| Crystal | System | Method | Remark | Local s spin magnetization inside the PAW sphere [electrons] | p-projected spin density integrated over the atomic PAW sphere [electrons] | d-projected spin population within the atomic PAW sphere [electrons] |
|---|---|---|---|---|---|---|
| amorphous gallium zinc oxide with an atomic Ga:Zn ratio of 5:1 | Ga atom (neighbours O at 1.82, 1.83 and 1.89 Å; nearest metal Ga at 2.72 Å; 1.71 Å from the defect) with the most spin in its sphere at an O vacancy (charge +1; the missing O was bonded to 3 Ga; nearest metals Ga at 1.6 Å, Ga at 1.7 Å, Ga at 2.6 Å, Ga at 3.3 Å and Ga at 3.4 Å) | LAK on r2SCAN geometries | a learned potential made the glass; the structure isn't a minimum in HSE06; this form is never the stable one in HSE06 | 0.050 | 0.087 | 0.011 |